DFT results

formula, case, theory, remark, excess stress per face along the cell's 5.04 Å edge (positive if tensile) [N/m], excess stress per face perpendicular to the cell's 5.04 Å edge (positive if tensile) [N/m], magnitude of the shear excess stress per face along the cell's 5.04 Å edge [N/m]
unsupported (001) nanosheet comprising 6 cationic layers of orthorhombic Pca21-Hf0.5Zr0.5O2, "polar axis c, Hf and Zr in alternate planes, with 2 × (O added as a peroxide) on each face per 26 Å² cell, faces named by its polarization as cut", r2SCAN+rVV10, "not checked against measurements; the film left that phase as it relaxed, and what it became depends on the search", -1.57, 4.06, 4.55